{"compound": "H2O-based thermal ALD of rhodium from [Rh(η⁵-C5H5)(1,5-COD)] on Rh(211)", "system": "doses: 10 Pa for 2 s then 100 Pa for 10 s, with 5 s purges, cod: 1,5-cyclooctadiene", "method": "a mean-field microkinetic model on r²SCAN+rVV10//rev-vdW-DF2 (worse than guessing on published processes)", "remark": "this model missed its lab check; every site acts as a step edge in the model; the precursor already loosens a ligand as it lands; the model has no sink for the precursor's carbon, so any that stays limits growth; no sign that the precursor is stable; the slab's lower magnetic state isn't used", "highest temperature of the ALD window (scanned from 50 to 400 °C) [°C]": 400}
{"compound": "thermal Ru ALD recipe on Ru(0001) with Ru(CH2CHCH2)2(cycloocta-1,5-diene) dosed first and H2O second", "system": "doses: 10 Pa for 2 s then 100 Pa for 10 s, with 5 s purges, cod: 1,5-cyclooctadiene", "method": "a mean-field microkinetic model on optB88-vdW//rev-vdW-DF2 (worse than guessing on published processes)", "remark": "this model missed its lab check; the model has no sink for the precursor's carbon, so any that stays limits growth; no sign that the precursor is stable", "highest temperature of the ALD window (scanned from 50 to 400 °C) [°C]": 400}
{"compound": "thermal Ir ALD (Ir(C2H4)2(acac) + H2O2) on Ir(111)", "system": "doses: 10 Pa for 2 s then 100 Pa for 10 s, with 5 s purges, acac: acetylacetonate", "method": "a mean-field microkinetic model on r²SCAN+rVV10//rev-vdW-DF2 (worse than guessing on published processes)", "remark": "this model missed its lab check; the model has no sink for the precursor's carbon, so any that stays limits growth; no sign that the precursor is stable", "highest temperature of the ALD window (scanned from 50 to 400 °C) [°C]": 400}
{"compound": "thermal Mo ALD on Mo(321) using sequential pulses of CpMo(CO)2(NO), O3 and H2", "system": "doses: 10 Pa for 2 s then 100 Pa for 10 s then 100 Pa for 10 s, with 5 s purges", "method": "a mean-field microkinetic model on r²SCAN+rVV10//rev-vdW-DF2 (worse than guessing on published processes)", "remark": "this model missed its lab check; every site acts as a step edge in the model; the model has no sink for the precursor's carbon, so any that stays limits growth; no sign that the precursor is stable; saturation is unsure, as dense layers rebuild the surface", "highest temperature of the ALD window (scanned from 50 to 400 °C) [°C]": 400}
{"compound": "thermal atomic layer deposition of RhSi from Rh(CH2CHCH2)3 and then SiH4 on the silicon-terminated RhSi(011) surface (MnP structure, b < a < c)", "system": "doses: 10 Pa for 2 s then 100 Pa for 10 s, with 5 s purges", "method": "a mean-field microkinetic model on RPBE//rev-vdW-DF2 (worse than guessing on published processes)", "remark": "this model missed its lab check; growth from the precursor alone may be false; the precursor already loosens a ligand as it lands; the model has no sink for the precursor's carbon, so any that stays limits growth; no sign that the precursor is stable", "highest temperature of the ALD window (scanned from 50 to 400 °C) [°C]": 300}